DFT results

Within r²SCAN+rVV10, a sheet of VSe2 (space group R3m) (2 layers) is found to have a magnetic moment per atom of 0.3 μB per atom.

Within PET-OMat-S (machine-learned potential), a (100) slab of Ru$_4$FeIr$_4$ (space group I4/mmm, no. 139) (8.0-Å-thick slab) is found to have a surface energy per unit area of 2.9 J/m2.

Within DD-r²SCANH, LiTiIrSi (space group F-43m, no. 216) is found to have a calculated maximum gap around the Fermi energy of 1.565 eV and a calculated E$_{gap}$ (HOMO-LUMO) of 1.565 eV.

A two-dimensional crystal of CBiO$_3$ (space group R-3m, no. 166) (2-layer slab) was studied in HSE06+D3, where its calculated lowest direct band-gap energy E$_{dir}$ equals 3.096 eV.